Computed values

- atomic H adsorbed on Ir(111) precovered with 2.5 (MeCp) per nm², periodic surface cell of 1.61 square nanometres: RPBE//rev-vdW-DF2 (remark: the same calculation in rev-vdW-DF2 missed its lab check on clean surfaces) formation energy w.r.t. H₂ gas -0.21 eV
- amorphous Si₃N₄ with 4.3×10¹⁴ cm⁻² NH₂ and 4.3×10¹⁴ cm⁻² NH, reaction N-H* + AlHMe2 → N-AlHMe* + CH4 (AlHMe2 = hydridodimethylaluminium), 1.16 nm² periodic slab, gas held at 10 Pa: transition-state theory on r²SCAN+rVV10 (remark: this method missed its lab check on sticking probabilities; a higher saddle may lie on the way; its edge-sharing tetrahedra may be unusually reactive; one patch of a glass that a learned potential made; the slab has a lower form; with estimated vibrations) log10 of the net turnover frequency in s⁻¹ at 150 °C, neglecting competing reactions 0.3, log10 of the net turnover frequency in s⁻¹ at 250 °C, neglecting competing reactions 2.7, log10 of the net turnover frequency in s⁻¹ at 350 °C, neglecting competing reactions 3.8, log10 of the net turnover frequency in s⁻¹ at 450 °C, neglecting competing reactions 3.3
- Ru substitutional at the Hf site of freestanding single-layer 1T-HfS₂: rev-vdW-DF2 (remark: an unsure charge correction; such values missed their lab check) ε(+2/+1) − Ev -1.13 eV, Ec − ε(+2/+1) 2.35 eV, CTL (+2/+1) w.r.t. vacuum -7.65 eV
- Ta(NtBu)(NEt2)3 adsorbed on W(110), with half a layer of O in threefold hollows (2×1), 0.59 intact molecules per nm²: vdW-DF2 (remark: not checked against measurements) E_slab+ads − E_slab − E_ads,free -0.52 eV
- isolated system of one neutral silicon atom and one neutral scandium atom, lowest electronic state found, classical scattering, repulsive part of the potential, vs. center-of-mass energy: scalar-relativistic ωB97M-V (remark: not checked against measurements) elastic momentum-transfer cross section Qm at 100 eV 3.26 Å², elastic momentum-transfer cross section Qm at 300 eV 1.85 Å², elastic momentum-transfer cross section Qm at 1000 eV 0.800 Å², elastic momentum-transfer cross section Qm at 3000 eV 0.352 Å²
- Ru (P63/mmc), randomly placed interstitial H atoms, 3.1 per 100 lattice sites: LDA on PBEsol geometries DOS at EF 0.89 states/(eV atom)
- the gas-phase reaction Pt(CO)4 → Pt(CO)3 + CO: a collision-limit estimate on PBE0-D3(BJ) (remark: not checked against measurements; at the collision or kT/h limit) log10 of an upper bound on the high-pressure rate constant in s⁻¹ at 400 °C 13.1
- the reaction CF3C(O)O* → CF2C(O)O* + F* on Cu(111): harmonic transition-state theory on optB88-vdW//rev-vdW-DF2 (remark: the same calculation in rev-vdW-DF2 missed its lab check on barriers) log10(k1/s⁻¹), forward step, T = 200 °C 0.1, log10(k1/s⁻¹), forward step, T = 300 °C 2.4, log10(k1/s⁻¹), forward step, T = 400 °C 4.1, lg(k_rev/s⁻¹) at 300 °C, site-normalised, unit coverages 8.3